DFT results

compound	system	theory	remark	transition level below conduction band (+1/-1) [eV]
F on O's site in amorphous InGaZnO4	at an O site originally bonded to Ga at 2.02 Å, In at 2.11 Å, In at 2.16 Å, In at 2.29 Å	HISS	a learned potential made the glass; not checked against measurements; one site in one model	-1.31